| crystal | case | method | metastable (0/-) CTL above the VBM [eV] |
|---|---|---|---|
| α-Al2O3 | gallium-on-aluminum substitution (Ga_Al) | PBE0 | 8.19 |